Calculated properties

crystal & symmetry & case & functional & remark & result \\
\hline
ScSn$_{3}$Bi$_{5}$ & P3m1 & - & r²SCAN+rVV10 & - & crystallographic density D$_{x}$ 8.01 g/cm³; energy relative to competing phases 35 meV atom⁻¹; cohesive energy (E$_{coh}$) 3.20 eV atom⁻¹; total density of states (TDOS) at E$_{F}$ 0.12 per eV per atom \\
PtSiO$_{4}$ & R$\bar{3}$m & - & DFT (r2SCAN) & - & total magnetic moment per atom 0.0 Bohr magnetons per atom \\
CoBr2 & Pnma & (001) surface & r²SCAN+rVV10 & - & surface energy γ 0.3 J/m2 \\
CoS & P6$_{3}$mc & - & DFT (r2SCAN) & - & shear modulus G 33 GPa; Young's modulus 86 GPa \\
Cs$_{4}$NaPbNS$_{3}$ & Cmcm & - & DFT (r2SCAN) & - & ΔH$_{f}$ -0.7 eV atom⁻¹ \\
Mn4Ir3Al & P4/mmm & - & DFT (r2SCAN) & - & ΔH$_{f}$ -0.5 eV atom⁻¹ \\
BeSiN$_{2}$ & R32 & (10$\bar{1}$0) face & DFT (r2SCAN) & - & ionization energy 6.2 eV \\
AlSi & Pmma & - & DFT (r2SCAN) & - & ΔH$_{f}$ 0.0 eV atom⁻¹ \\
Ca$_{4}$NiO$_{5}$ & Pmn2$_{1}$ & - & r²SCAN+U & - & computed band-gap energy 3.1 eV \\
GaMoO$_{4}$ & P2$_{1}$/c & - & r²SCAN+U & the magnetic order is undecided & largest atomic magnetic moment 0.59 μ_B \\
GeSi2N4 & Cc & - & DFT (r2SCAN) & - & ΔH$_{f}$ -0.9 eV atom⁻¹ \\
ZrRu2O5 & Pmn21 & - & DFT (r2SCAN) & - & average volume per atom 12 Å³ per atom \\